{"compound": "electron-impact cracking of SeH(CF3) gas to Se(CF3)⁺ + H + 2e⁻", "method": "CCSD(T)//ωB97X-D3(BJ)", "remark": "not checked against measurements", "thermochemical threshold energy at 0 K [eV]": 13.25}
{"compound": "electron-impact cracking of HfCl3(OH) gas to HfCl2(OH)⁺ + Cl + 2e⁻", "method": "CCSD(T)//ωB97X-D3(BJ)", "remark": "not checked against measurements", "thermochemical threshold energy at 0 K [eV]": 12.62}
{"compound": "dissociative electron ionisation of an isolated CuCl(NH2) molecule into CuCl⁺, neutral NH2 and 2 outgoing electrons", "method": "B2GP-PLYP-D3(BJ)//ωB97X-D3(BJ)", "remark": "not checked against measurements; the double hybrid and the other functionals disagree", "thermochemical threshold energy at 0 K [eV]": 11.62}
{"compound": "the gas-phase dissociative ionization e⁻ + WF5(NH2) → WF5 + NH2⁺ + 2 e⁻", "method": "PBE0-D3(BJ)//ωB97X-D3(BJ)", "remark": "not checked against measurements", "thermochemical threshold energy at 0 K [eV]": 14.41}
{"compound": "gas-phase dissociative ionization e⁻ + Cu(nacnac)(PH3) → Cu(PH3) + nacnac⁺ (rearranged) + 2 e⁻", "system": "nacnac: N,N'-dimethyl-2,4-pentanediiminato", "method": "B2GP-PLYP-D3(BJ)//ωB97X-D3(BJ)", "remark": "not checked against measurements", "thermochemical threshold energy at 0 K [eV]": 8.83}
{"compound": "the gas-phase dissociative ionization e⁻ + CoF2(NH2) → CoF2 + NH2⁺ + 2 e⁻", "method": "r2SCAN-D4//ωB97X-D3(BJ)", "remark": "not checked against measurements", "thermochemical threshold energy at 0 K [eV]": 13.23}
{"compound": "gas-phase dissociative ionization e⁻ + Ru(PhEt)(C4H6) → Ru(C4H6)⁺ + PhEt + 2 e⁻", "system": "PhEt: ethylbenzene, ligand: butadiene", "method": "ωB97M-V//ωB97X-D3(BJ)", "remark": "not checked against measurements", "thermochemical threshold energy at 0 K [eV]": 9.38}
{"compound": "process e⁻ + BF(OH)2 → BF(OH)⁻ + OH (DEA, gas phase)", "method": "ωB97M-V//ωB97X-D3(BJ)", "remark": "not checked against measurements", "thermochemical threshold energy at 0 K [eV]": 5.52}
{"compound": "gas-phase dissociative ionization e⁻ + SiF4(PMe3) → SiF4 + PMe3⁺ + 2 e⁻", "method": "ωB97M-V//ωB97X-D3(BJ)", "remark": "not checked against measurements", "thermochemical threshold energy at 0 K [eV]": 7.99}
{"compound": "electron-impact cracking of SiCl2BrI gas to SiClBrI⁺ + Cl + 2e⁻", "method": "ωB97M-V//ωB97X-D3(BJ)", "remark": "not checked against measurements", "thermochemical threshold energy at 0 K [eV]": 12.02}
{"compound": "gas-phase dissociative electron attachment e⁻ + n-Si4H10 → SiH3SiH2SiH2⁻ + SiH3", "system": "parent molecule: tetrasilane", "method": "PBE0-D3(BJ)//ωB97X-D3(BJ)", "remark": "not checked against measurements", "thermochemical threshold energy at 0 K [eV]": 1.17}
{"compound": "the gas-phase dissociative ionization e⁻ + n-C3F7OCH3 → C2F5⁺ + CH3OCF2 + 2 e⁻", "system": "parent molecule: heptafluoropropyl methyl ether", "method": "PBE0-D3(BJ)//ωB97X-D3(BJ)", "thermochemical threshold energy at 0 K [eV]": 12.93}
{"compound": "gas-phase ion-pair formation e⁻ + PH2(OtBu) → PH(OtBu)⁺ + H⁻ + e⁻", "method": "r2SCAN-D4//ωB97X-D3(BJ)", "remark": "not checked against measurements", "thermochemical threshold energy at 0 K [eV]": 9.90}
{"compound": "gas-phase dissociative electron attachment e⁻ + GaCl2(NMe2) → GaCl2 + NMe2⁻", "method": "B2GP-PLYP-D3(BJ)//ωB97X-D3(BJ)", "remark": "not checked against measurements", "thermochemical threshold energy at 0 K [eV]": 2.78}
{"compound": "the gas-phase dissociative electron attachment e⁻ + BCl3(AsH3) → BCl2(AsH3) + Cl⁻", "method": "B2GP-PLYP-D3(BJ)//ωB97X-D3(BJ)", "remark": "not checked against measurements", "thermochemical threshold energy at 0 K [eV]": 1.07}
{"compound": "the gas-phase dissociative ionization e⁻ + CF2I2 → CF2I + I⁺ + 2 e⁻", "method": "CCSD(T)//ωB97X-D3(BJ)", "thermochemical threshold energy at 0 K [eV]": 12.24}